| compound | space group | case | theory | remark | ¹¹⁵In nuclear quadrupole coupling constant [MHz] | integrated spin magnetization in the atom's Voronoi volume [electrons] |
|---|---|---|---|---|---|---|
| bixbyite In2O3 | Ia-3 | N on O's site next to Ti on In's site, charge +1, spin 1/2, on the In site with 6 O at a mean 2.19 Å, about C1 symmetry, nucleus: In with 5 O at 2.09 to 2.20 Å and 1 N at 2.50 Å, 2.5 Å from the atom with the most spin | PBEsol on HSE06 geometries | this charge is never the stable one | -98.2 | 0.010 |